Y₄N₃S in P6₃/mmc by DFT (r2SCAN) → field gradient Vzz (S) 2.98 ×10²¹ V/m², field gradient's asymmetry (S) 0.00, quadrupole coupling size (S) 5.00 MHz, highest NQR line (S) 2.50 MHz
La₂Rh₅As₂ in P4/mmm by DFT (r2SCAN) → field gradient Vzz (As) 14.0 ×10²¹ V/m², field gradient's asymmetry (As) 0.00, quadrupole coupling size (As) 105 MHz, highest NQR line (As) 52.7 MHz
ScNiBC in P4/nmm by DFT (r2SCAN) → field gradient Vzz (C) -1.74 ×10²¹ V/m², field gradient's asymmetry (C) 0.00
Sr₂Cu(PO₄)₂ in C2/m by DFT (r2SCAN) → field gradient Vzz (Sr) -5.05 ×10²¹ V/m², field gradient's asymmetry (Sr) 0.39, quadrupole coupling size (Sr) 37.3 MHz, highest NQR line (Sr) 6.13 MHz, field gradient Vzz (Cu) -6.61 ×10²¹ V/m², field gradient's asymmetry (Cu) 0.11
LiPTeO₅ in P1̄ by DFT (r2SCAN) → field gradient Vzz (Li) -0.048 ×10²¹ V/m², field gradient's asymmetry (Li) 0.70, quadrupole coupling size (Li) 0.046 MHz, highest NQR line (Li) 0.025 MHz, field gradient Vzz (P) -2.93 ×10²¹ V/m², field gradient's asymmetry (P) 0.41
BaMg₃Rh in Pm3̄m by DFT (r2SCAN) → field gradient Vzz (Ba) 0.00 ×10²¹ V/m², field gradient Vzz (Mg) -3.28 ×10²¹ V/m², field gradient's asymmetry (Mg) 0.00, quadrupole coupling size (Mg) 15.8 MHz, highest NQR line (Mg) 4.74 MHz, field gradient Vzz (Rh) 0.00 ×10²¹ V/m²
Ni₂SnP in Pnma by DFT (r2SCAN) → field gradient Vzz (Sn) 14.5 ×10²¹ V/m², field gradient's asymmetry (Sn) 0.69, field gradient Vzz (P) 2.72 ×10²¹ V/m², field gradient's asymmetry (P) 0.41
La4CuAl3 in P4/mmm by DFT (r2SCAN) → field gradient Vzz (Cu) -1.34 ×10²¹ V/m², field gradient's asymmetry (Cu) 0.00, quadrupole coupling size (Cu) 7.13 MHz, highest NQR line (Cu) 3.56 MHz
Na₂CuSiS₄ in I4̄ by DFT (r2SCAN) → field gradient Vzz (S) 10.4 ×10²¹ V/m², field gradient's asymmetry (S) 0.55, quadrupole coupling size (S) 17.5 MHz, highest NQR line (S) 9.16 MHz
NbNiPd₂ in Pmmn by DFT (r2SCAN) → field gradient Vzz (Nb) 4.66 ×10²¹ V/m², field gradient's asymmetry (Nb) 0.27, quadrupole coupling size (Nb) 36.0 MHz, highest NQR line (Nb) 5.97 MHz, field gradient Vzz (Ni) 5.45 ×10²¹ V/m², field gradient's asymmetry (Ni) 0.55
kröhnkite-type Na₂Cd(SeO₄)₂·2H₂O by DFT (r2SCAN) → field gradient Vzz (Se) -2.03 ×10²¹ V/m², field gradient's asymmetry (Se) 0.57
Ba₂TiVO₆ in I4/mmm by r2SCAN+U → field gradient Vzz (Ba) -2.48 ×10²¹ V/m², field gradient's asymmetry (Ba) 0.00, quadrupole coupling size (Ba) 14.1 MHz, highest NQR line (Ba) 7.07 MHz, field gradient Vzz (Ti) 5.51 ×10²¹ V/m², field gradient's asymmetry (Ti) 0.00